{"compound": "As2Ga6P3Sb", "space_group": "Pm, no. 6", "method": "MACE-MPA-0 (machine-learned potential)", "shear modulus (Hill average) [GPa]": 36.05, "Young's modulus (Hill average) [GPa]": 91.89, "highest zone-centre vibration of the computed cell [cm⁻¹]": 346.3, "energy of mixing from Ga2PAs and Ga2PSb in the Pm structure [meV/atom]": 9.553, "Poisson's ratio (Hill average)": 0.275, "Vickers hardness (empirical estimate) [GPa]": 5.444}